Calculated properties

Mo3MnCo2B4 in Pmm2 was studied in r2SCAN meta-GGA, where its net spin moment equals 0.18 μB/atom.

Li6SrON2 in P-6m2 was studied in r2SCAN meta-GGA, where its V/N equals 10.3 Å^3/atom.